{"compound": "unsupported 5-cation-layer (111) slab cleaved from ferroelectric o-HfO₂ (Pca21)", "system": "polar c axis, 1 O replaced by N on the positive surface and as many H⁺ adsorbed on the negative surface per 45 Å² cell", "method": "r2SCAN+rVV10", "remark": "not checked against measurements", "relaxation of the metal-layer spacing d_1,2 compared with the bulk crystal (first layer on the positive side of the polarization) [%]": -1.1, "relaxation of the metal-layer spacing d_2,3 compared with the bulk crystal (first layer on the positive side of the polarization) [%]": 0.1, "relaxation of the metal-layer spacing d_3,4 compared with the bulk crystal (first layer on the positive side of the polarization) [%]": 0.2}
{"compound": "unsupported 6-cation-layer (001) slab cleaved from ferroelectric o-ZrO₂ (Pca21)", "system": "1 HCl added per 27 Å² cell on each of the two surfaces, polar c axis, (+) and (−) faces those of the as-cut slab", "method": "r2SCAN+rVV10", "remark": "not checked against measurements; the film left that phase as it relaxed, and what it became depends on the search", "relaxation of the metal-layer spacing d_1,2 compared with the bulk crystal (first layer on the positive side of the polarization) [%]": 3.3, "relaxation of the metal-layer spacing d_2,3 compared with the bulk crystal (first layer on the positive side of the polarization) [%]": 2.7, "relaxation of the metal-layer spacing d_4,5 compared with the bulk crystal (first layer on the positive side of the polarization) [%]": 2.4, "relaxation of the metal-layer spacing d_5,6 compared with the bulk crystal (first layer on the positive side of the polarization) [%]": 1.1}
{"compound": "free-standing rock-salt (Fm-3m) ZnO(100) slab with 8 cation layers", "system": "(2×2) surface cell of 36 Å², 4 H₂O adsorbed per side", "method": "r2SCAN+rVV10", "remark": "not checked against measurements", "Δd_1,2/d_bulk (cation layers counted from the surface, average of both surfaces) [%]": 6.4, "Δd_2,3/d_bulk (cation layers counted from the surface, average of both surfaces) [%]": -1.6, "Δd_3,4/d_bulk (cation layers counted from the surface, average of both surfaces) [%]": 0.5, "Δd_4,5/d_bulk (cation layers counted from the surface, average of both surfaces) [%]": -0.4}